A 2D form of Cd<sub>4</sub>I<sub>3</sub>Br<sub>3</sub>Cl<sub>2</sub> was studied in LDA (remark: doubtful: the cell and its end members may not have kept one structure), where its alloy formation energy referenced to the corresponding Cd<sub>2</sub>I<sub>3</sub>Cl and Cd<sub>2</sub>Br<sub>3</sub>Cl sheets equals 1.006 meV/atom.